DFT results

We ran r²SCAN on Ir2In2Ga [Immm] and found that its mean Bader basin volume (Ir) is 21.4 Å³, its mean Bader basin volume (In) is 16.9 Å³ and its mean Bader basin volume (Ga) is 12.8 Å³.

When CsRb2UF6 [R3] is calculated with r2SCAN+U, the distance to the next valence band of its spin is 0.00 eV.